DFT results

crystal & space group & system & theory & result \\
\hline
tetragonal AuGa$_{3}$As$_{2}$Se$_{2}$ & P-4m2 & - & r²SCAN0 & theoretical smallest direct gap 1.342 eV \\
cubic Nb$_{7}$Ni & Im-3m & - & BEEF-vdW & bulk modulus 170 GPa \\
trigonal KNiGaF$_{6}$ & P312 & - & LAK & largest spin moment on one atom 1.775 μB \\
rhombohedral Ga$_{3}$AlAsSb$_{3}$ & R3m & in the unit cell of Ga$_{3}$AlPSb$_{3}$ & hybrid DFT (HSE06) & theoretical band gap 0.15 eV \\
cubic V$_{7}$AlN$_{2}$ & Fm-3m & - & revTPSS & theoretical band gap 0.00 eV \\
tetragonal Zr$_{3}$SiO$_{8}$ & I-42m & - & MACE-MPA-0 (machine-learned potential) & energy of formation -3.35 eV per atom \\
monoclinic Zr$_{2}$SnSSe$_{5}$ & Cm & ε$_{biax}$ = -0.8% in the (001) plane & r²SCANh & theoretical smallest direct gap 1.123 eV \\
Ruddlesden–Popper Sr3Ti2O7 & I4/mmm & -0.75% biaxial strain in the (100) plane & MACE-MPA-0+D3(BJ) (machine-learned potential) & energy relative to the unstrained cell 1.400 meV/atom; mean in-plane stress, positive in tension -2.341 GPa \\